- clean m-HfO2(001), F atom (bonded to 2 Hf of the surface; F-surface Hf 2.08 to 2.16 Å) of reacted hexafluorobutadiene (split into C4F4 (on Hf and O) and 2 × F (on Hf)), adsorption density 0.95 nm⁻²: r2SCAN ΔSCF on r2SCAN+rVV10 geometries (remark: not checked against measurements; the surface is metastable, as it has a lower form; other products may be lower) core-level F 1s binding-energy shift (relative to F bonded to C in gaseous C4F6, F-C 1.31 Å) -4.54 eV, initial-state part of the F 1s shift (relative to F bonded to C in gaseous C4F6, F-C 1.31 Å) -2.63 eV, final-state (screening) part of the F 1s shift (relative to F bonded to C in gaseous C4F6, F-C 1.31 Å) -1.91 eV
- clean anatase TiO2(101), F atom (in C4F6; bonded to C, and to Ti of the surface; F-C 1.32 Å, F-surface Ti 2.55 Å) of reacted hexafluorobutadiene (rearranged), adsorption density 0.86 nm⁻²: PBEsol ΔSCF on r2SCAN+rVV10 geometries (remark: not checked against measurements; other products may be lower) core-level F 1s binding-energy shift (relative to F bonded to C in gaseous C4F6, F-C 1.35 Å) 0.54 eV